DFT results

At the DFT-r2SCAN level, a freestanding sheet of WMoTe$_4$ (#8) (1L) shows a calculated smallest direct gap of 1.170 eV. According to MACE-MPA-0 (machine-learned potential), TiMoC (#119) has a volume of 13.0 Å³ per atom. According to DFT-PBEsol, a neutral Si-on-Ti antisite in TiSiN2O (Cc) (40-atom cell) has a mean outward shift of the defect site's first shell of neighbours of -0.149 Å and a largest shift of a host atom of 0.202 Å. At the DFT-PBEsol level, an In atom occupying a Ga lattice site (site 2 of 3) in GaAlP$_2$ (#156) (1-in-9 replacement) shows a lattice constant a of 3.863 Å, a lattice constant c of 19.08 Å, a mean distance from the doped site to its 4 nearest neighbours of 2.510 Å and a change in volume per atom of 1.316 %. According to DFT-PBE, Mg$_2$SSe (#115) has a calculated band gap of 2.54 eV. According to DFT-r2SCAN, a (001)-oriented B1 yttrium nitride surface (7.3-Å-thick slab) has a mean distance to the nearest neighbour of 2.373 Å, a distance between the film's outermost nuclei of 4.777 Å and a shortest distance between two atoms of 2.356 Å. At the DFT-PBE level, a (110)-oriented ZrTaC$_2$ surface (#123) (6.9-Å-thick slab) shows a work function of 3.30 eV. At the PW91 level, LaZn3Si2 (P6/mmm) shows a density of states within about 0.4 eV of the Fermi level of 0.410 states/eV per atom.